{"formula": "monoclinic ordered GeTe0.5S1.5", "sg": "C2, No. 5", "case": "under uniaxial strain of -0.5% in the [010] direction", "xc": "DFT-HSE06", "absorption edge at α = 10 μm⁻¹ [eV]": 3.190, "reflectance at 589 nm [%]": 19.78, "RI at 589 nm": 2.602, "k at 589 nm": 0.000, "RI at 193 nm": 2.069, "k at 193 nm": 1.795}